Computed values

With r²SCAN+rVV10, we obtain for Ca3GeCl3 (Pm-3m, no. 221) a spin polarisation of the current, negative for the minority spin of -20 %, a root-mean-square Fermi velocity of 3.48 10⁵ m/s, a lowest plasma frequency of any direction of 2.45 eV, a resistivity times mean free path of 30.1 10⁻¹⁶ Ω m², a resistivity times mean free path, along the best axis of 30.1 10⁻¹⁶ Ω m² and a resistivity times mean free path, along the worst axis of 30.1 10⁻¹⁶ Ω m².